Computed values

At the HSE level, LiNbRhIn (F-43m) shows a calculated E$_{gap}$ of 1.10 eV.